We ran transition-state theory on ωB97M-V//r²SCAN+rVV10 on HfI4 adsorbed on a full inhibitor layer of acetic acid (bound by AcOH + OH* → C2H3O2* + H2O; 3.4 per nm²) on amorphous SiO₂ with 4.1 OH/nm² (1.45 nm² surface unit cell) (remark: not checked against measurements; one patch of a glass that a learned potential made; the slab has a lower form; with estimated vibrations) and found that its Arrhenius E_des for intact molecular desorption at 250 °C is 1.65 eV, its base-10 logarithm of the rate constant for desorption of the intact molecule in s⁻¹ at 150 °C is -2.0, its base-10 logarithm of the rate constant for desorption of the intact molecule in s⁻¹ at 250 °C is 1.8 and its base-10 logarithm of the rate constant for desorption of the intact molecule in s⁻¹ at 350 °C is 4.3.